DFT results

GGA-PBEsol run on CaMgAgAuZn (C222_1, #20) finished: D(E) averaged from about 0.4 eV below to about 0.4 eV above EF = 0.446 states/eV per atom, maximum phonon frequency at Γ (simulation cell) = 254.8 1/cm, energy of mixing ΔE_mix (reference states: CaMgAu2Zn and CaMgAg2Zn, both in space group I-4m2) = -2.737 meV/atom
TPSS run on NaBVO4 (I-4, #82) finished: maximum local spin moment = 0.915 μ_B
r2SCAN+SOC run on Hf5C (R-3m) (remark: doubtful: it includes the strain energy of another functional's geometry) finished: ΔEf = -0.3 eV/atom
r²SCAN run on Fe3Ge (Pm-3m), -3% uniaxial strain along [111] (remark: without LO-TO splitting) finished: top zone-centre optical mode = 311 1/cm
HISS run on Pd2AgZn (Fm-3m, #225), under an applied pressure of 8 GPa finished: lowest ω_opt(Γ) (< 0 if imaginary) = 162.5 1/cm
LDA run on Cd3Zn5S6Se2 (P3m1, #156) finished: theoretical energy gap = 0.5 eV
r²SCAN run on Ca4TaNbP6 (C2, #5) finished: theoretical density = 3.317 g cm⁻³, mean nearest-neighbour (NN) spacing = 2.544 Å, lattice parameter a = 12.15 Å, unit cell dimension b = 8.093 Å, cell length c = 6.995 Å, conventional-cell β = 115.5 deg
PET-OMat-S (machine-learned potential) run on Ta3W6Ti2Nb (Immm, #71) finished: ΔEf = 0.0 eV/atom
r²SCAN run on Ga6BAs7 (R3m, #160) (remark: without LO-TO splitting) finished: top zone-centre optical mode = 634 1/cm
r²SCAN run on Hf2InC (R-3m) finished: lowest ω_opt(Γ) (< 0 if imaginary) = 83.11 1/cm
GGA-PBEsol run on Co3Ag2Ni (C2/m) finished: V/N = 13 Å³ per atom
HSE run on ZrZn6 (Fm-3m, #225) finished: theoretical energy gap = 0.0 eV